Simulation summary

harmonic transition-state theory on optB88-vdW//rev-vdW-DF2 gives the reaction Si2Cl6* → SiCl2SiCl3* + Cl* on Si-terminated NbSi2(10-12) precovered with 6.5 CH3 per nm² (1.53 nm² cell) (remark: the same calculation in rev-vdW-DF2 missed its lab check on clean surfaces' barriers; the surface itself rearranges; the layer rearranges into a higher form than its reference, and a lower one may exist; may include a further rebuilding of the surface; no saddle, and the path may rise further; may be too fast, as any rise to the separated fragments isn't counted) a log10(k1/s⁻¹), forward step, T = 200 °C of -5.7, a log10(k1/s⁻¹), forward step, T = 300 °C of -2.7 and a log10(k1/s⁻¹), forward step, T = 400 °C of -0.6. DFT (r2SCAN) gives an In atom (bonded to 4 O; 1.74 Å from the defect) at an O vacancy with one H 3.7 Å away (charge -1; as H on metal; the missing O was bonded to 4 In; the metals nearest to the vacant site are Ga at 1.7 Å, In at 1.7 Å, In at 1.8 Å, In at 3.2 Å and Zn at 3.6 Å) in amorphous indium gallium zinc oxide with an atomic ratio of In:Ga:Zn = 4:1:1 (remark: such values missed their lab check, which had only other elements; a learned potential made the glass; it may ionize in a larger cell; metals trap two of the electrons, and in HSE06 such forms are almost never as stable as charge +1) a ¹¹⁵In quadrupolar coupling constant C_Q of -140 MHz and an EFG asymmetry parameter η of 0.26. DD-r²SCAN gives a silicon–vacancy defect pair (Si_As–V_As) in zinc-blende gallium arsenide in F-43m (net spin moment: 1 μB for charge +1, 0 μB for charge 0) (remark: one charge is never the lowest (negative U); one vibration describes it poorly; from an extrapolated curve; such barriers missed their lab check, and real ones can be far lower) a classical hole trapping barrier from configuration-coordinate potential energy curves, defect charge 0 before capture of 0.14 eV and a Marcus activation energy for hole capture by the defect in charge state 0 of 0.10 eV. hybrid DFT (HSE06) predicts that an oxygen–oxygen defect pair (O_i–O_i) in orthorhombic hafnium oxide (HfO2) in Pca21 (charge +1, spin 1/2, about C1 symmetry, nucleus: O with 1 O at 1.43 Å and 3 Hf at 2.08 to 2.73 Å, part of the defect, 3.19 Å from the atom with the most spin) (remark: this charge is never the stable one; the electron may be partly the host's own) has a spin-up minus spin-down p occupation in the atom's PAW sphere of 0.025 electrons. DFT (r2SCAN) gives a Si vacancy with added 2 H near the interface of SiO2 on the polar faces of 4H-SiC (interface 1 (SiO2 on the silicon face, (0001), of 4H-SiC), 0.7 Å into the 4H-SiC) (remark: one site in one model; a broken-symmetry spin state; the same calculation in HSE06 missed its lab check) a trap energy ET − EV for the 0/-1 transition, with EV of 4H-SiC of 0.87 eV. DFT (r2SCAN) gives an O atom (bonded to 3 Ga; 3.28 Å from the defect) at an O vacancy holding one H (charge -1; as H on metal; the missing O was bonded to 3 Ga; nearest metals Ga at 1.8 Å, Ga at 1.8 Å, Ga at 2.6 Å, Ga at 3.4 Å and Ga at 3.5 Å) in In-Ga-O in the amorphous phase (In:Ga at. ratio 1:5) (remark: not checked against measurements; a learned potential made the glass; metals trap two of the electrons, and in HSE06 such forms are almost never as stable as charge +1; includes a lasting rearrangement of the glass; without the cell's charged background, about 0.2 eV higher per unit of positive charge; with the core hole its sign may differ) an initial-state O 1s core-level binding energy shift relative to the O average in the defect-free film of -0.09 eV and an initial-state oxygen 1s core-electron binding energy minus that of the same atom without the defect of -0.14 eV. r²SCAN on r²SCAN+rVV10 geometries gives a surface Si atom (bonded to 3 N, and to Ru of the adsorbate; 0.2 Å below the adsorbate-free surface's top heavy atom) beside intact adsorbed RuCp2 on bare β-Si3N4(0001) (coverage 0.67 per nm²) (remark: the surface is metastable, as it has a lower form; partly dissociated, with a bond stretched by over 18%) a ground-state Bader charge of Si of 2.51 e and a final-state Bader charge of Si, including the core-hole charge of 2.12 e. CCSD(T)//ωB97X-D3(BJ) predicts that the gas-phase dissociative electron attachment e⁻ + Mo(CO)(PMe3) → Mo(PMe3)⁻ (as loosely held pieces) + CO (remark: not checked against measurements; some of this molecule's thresholds have a large triples correction) has a 0 K thermochemical limit for the reaction of 1.14 eV. hybrid DFT (HSE06) predicts that near-interface Fe interstitial in Si4O5N2/Si(001) (0.2 Å into the Si from interface 2, bonded to 1 N + 4 Si at charge +2, bonded to 1 N + 5 Si at charge -1) (remark: one site in one model; this method missed its lab check) has a 57Fe isotropic hyperfine interaction at the main spin-bearing atom, charge state -1 of -11.6 MHz. PBEsol ΔSCF on r²SCAN+rVV10 geometries predicts that a C atom (bonded to H and 2 C; one of 3 alike) of intact adsorbed pyridine on fluorinated hexagonal (wurtzite) ZnO(10-10) with a surface F density of 11.9 nm⁻² (adsorption density 0.75 nm⁻²) (remark: its lab check passed, but had no case like this; the surface is metastable, as it has a lower form; a bond of the surface opens) has a binding energy Eb of the carbon 1s level with respect to the vacuum level of the surface without adsorbates (calibrated to one measured line) of 291.71 eV. HSE06 on r²SCAN geometries gives a Zn atom (neighbours O at 1.82, 1.84 and 1.97 Å; nearest metal Zn at 2.75 Å; 2.13 Å from the defect) at an O vacancy (charge +2; the missing O was bonded to 2 Ga and 2 Zn; nearest metals Zn at 2.1 Å, Ga at 2.5 Å, Ga at 2.6 Å, Ga at 2.6 Å and Zn at 2.7 Å) in Ga-Zn-O in the amorphous phase (Ga:Zn at. ratio 1:2) (remark: such values missed their lab check; a learned potential made the glass) a ⁶⁷Zn NMR quadrupolar coupling parameter C_Q of 53.6 MHz and an EFG asymmetry parameter η of 0.63. r²SCAN+rVV10 gives an anti-aligned van der Waals bilayer of MgI2 with an AbC bottom layer and a CbA top layer (stacking sequence read from the bottom up, capital letters denote anions) (remark: not checked against measurements) a relative stacking energy (AbC AcB set to zero) of 63.00 meV per unit cell and an interlayer spacing d (between the facing atomic planes) of 4.257 Å. hybrid DFT (HSE06) gives hydrogen interstitial close to the amorphous Al2O3/amorphous SiO2 interface (2.6 Å deep in the amorphous Al2O3 measured from interface #1, number of bonds: 1 to O for charge +1 e, 2 to Al for charge -1 e) (remark: one site in one model; a metastable level; includes a wider rearrangement of the stack; the H stays a proton, with its electrons on the stack's own atoms; this method missed its lab check; includes rebonding) a vertical transition level relative to the a-Al2O3 valence band maximum, q = 0 → +1 of 1.81 eV, an ionic relaxation energy in charge state +1 after a vertical transition from charge state 0 of 3.04 eV and a ΔQ (+1/0) of 11.2 amu^½ Å. hybrid DFT (HSE06) predicts that an arsenic dangling bond with three Ga neighbours plus an added H atom, near the interface of a HfO2 on GaAs(110) stack (depth 1.1 Å in GaAs, interface 2 = lower (110) GaAs face meeting HfO2) (remark: one site in one model; a lower structure may be missing; not checked against measurements) has an energy released on binding a free H atom, with the defect in charge state 0 both before and after of 3.00 eV, a binding energy relative to an isolated H atom (positive if bound) with the Fermi level at the valence band maximum of GaAs of 3.00 eV, an Eb vs. free H atom (EF = Ev + Eg/2 in GaAs, > 0 if bound) of 2.50 eV and a binding energy with respect to free atomic hydrogen for a Fermi level at the GaAs conduction-band edge (positive means favourable) of 1.87 eV. DFT (r2SCAN) gives an O atom (neighbours Ga at 1.84 Å (which has 4 O), In at 2.16 Å (4 O), In at 2.19 Å (6 O), In at 2.44 Å (6 O); 2.66 Å from the defect) at an O vacancy (charge +2; the missing O was bonded to 2 In, 1 Ga and 1 Zn; nearest metals Zn at 2.3 Å, Ga at 2.3 Å, In at 2.4 Å, In at 2.4 Å and Zn at 3.7 Å) in amorphous InGaZnO4 cooled from the melt at 3 K/ps (remark: not checked against measurements; a learned potential made the glass; without the cell's charged background, about 0.2 eV higher per unit of positive charge; with the core hole its sign may differ) an initial-state O 1s core-level binding energy shift relative to the O average in the defect-free film of 0.40 eV and an initial-state oxygen 1s core-electron binding energy minus that of the same atom without the defect of 0.61 eV. DFT (r2SCAN) gives silicon-site sulfur (S_Si) in 4H-silicon carbide in P63mc (4H polytype, charge 0, Cs symmetry, local vibrational mode: the 4th highest of 4 found about its light atoms, mostly of atoms other than the defect's S, in a phonon gap) (remark: its lab check passed, but had no case like this) a harmonic frequency of 693 cm-1. LAK with a full core hole on r²SCAN geometries gives an O atom (neighbours Zn at 1.95 Å (which has 4 O), Zn at 1.99 Å (4 O), In at 2.14 Å (5 O), In at 2.52 Å (6 O); 3.9 Å from the defect) at an O vacancy (charge +2; the missing O was bonded to 4 In; nearest metals In at 2.3 Å, In at 2.4 Å, In at 2.5 Å, In at 2.8 Å and Zn at 3.4 Å) in amorphous In-Zn oxide (In:Zn = 2:1) (remark: such values missed their lab check; a learned potential made the glass) an oxygen K-edge absorption threshold shift ΔE relative to the same atom in the absence of the defect of 0.09 eV and a ΔE_centroid (O K-edge XAS, relative to the same atom without the defect) of -0.02 eV. LAK on r²SCAN geometries gives an In atom (bonded to 5 O and 1 H; to 5 O without the defect; 1.78 Å from the defect) at an O vacancy holding one H (charge +1; as H on metal; the missing O was bonded to 3 In and 1 Zn; nearest metals In at 1.8 Å, Zn at 2.0 Å, In at 2.2 Å, Ga at 3.5 Å and Zn at 3.7 Å) in amorphous indium gallium zinc oxide with an atomic ratio of In:Ga:Zn = 2:1:2 (remark: such values missed their lab check, which had only other elements; a learned potential made the glass; includes a lasting rearrangement of the glass) a ¹¹⁵In quadrupolar coupling constant C_Q of -170 MHz. DFT (r2SCAN) gives the (100) surface of cubic cadmium selenide (CdSe) in F-43m (outermost Cd atom of a stepped slab, thickness 18.4 Å, in-plane cell 6.13 Å × 6.13 Å) (remark: may depend on the slab's thickness) a q_Bader of 0.65 e and a shortest Cd-Se interatomic distance of 2.45 Å. LAK on r²SCAN geometries gives an O atom (bonded to 2 Ga and 1 Zn at 1.78 to 1.97 Å) in Ga-Zn-O in the amorphous phase (Ga:Zn at. ratio 5:1) (defect-free quenched configuration #3) (remark: such values missed their lab check; a learned potential made the glass) a ¹⁷O quadrupole coupling constant (C_Q) of 5.29 MHz. ωB97M-V/C-PCM//B3LYP-D4 gives the aqueous Si(SiH3)3–Br + H2O reaction (Si–Br cleavage, cluster model of Si following a halogen etch) (pure water, 6 explicit water molecules added, via the associative pathway) (remark: this method missed its lab check) a complexation free energy at 25 °C (reactant complex minus separated reactants) of 27.8 kJ/mol, a G(adduct intermediate) − G(separated reactants) at 25 °C of 7.0 kJ/mol, a Gibbs free energy of TS2 (Si–Br bond cleavage with H transfer) relative to the separated reactants at 25 °C of 5.6 kJ/mol and a G(product complex) − G(separated reactants) at 25 °C of -7.7 kJ/mol. hybrid DFT (HSE06) gives an aluminum–lithium defect pair (Al_Ga–Li_Ga) in wurtzite gallium nitride (charge 0, spin 1, about C1 symmetry, nucleus: Ga with 4 N at 1.92 to 1.96 Å, 1.96 Å from the atom with the most spin) a ⁶⁹Ga quadrupole coupling constant of 15.9 MHz, an EFG asymmetry parameter η of 0.39, an atomic spin population (Voronoi partitioning) of -0.005 electrons, a spin-up minus spin-down s occupation in the atom's PAW sphere of -0.005 electrons, a spin-up minus spin-down p occupation in the atom's PAW sphere of -0.010 electrons and an atomic d spin population ρd (PAW sphere) of 0.010 electrons. harmonic transition-state theory on r²SCAN+rVV10//rev-vdW-DF2 predicts that CNH* → NH* + C* on Al-terminated Ni2Al3(10-11) (remark: the same calculation in rev-vdW-DF2 missed its lab check on barriers) has a log10(k1/s⁻¹), forward step, T = 200 °C of 1.5, a log10(k1/s⁻¹), forward step, T = 300 °C of 3.5, a log10(k1/s⁻¹), forward step, T = 400 °C of 5.0 and a log10 of the backward rate constant in site⁻¹ s⁻¹ at 300 °C and unit coverages of -12.2. RPBE ΔSCF on r²SCAN+rVV10 geometries gives a Cl atom (bonded to Zr, and to 2 Co of the surface; one of 2 alike) of intact adsorbed ZrCl4 on clean (0001) surface of cobalt (adsorption density 1.19 nm⁻²) (remark: its lab check passed, but had no case like this) a Cl 2p3/2 binding energy (referenced to the Fermi level, calibrated to one measured line) of 198.94 eV.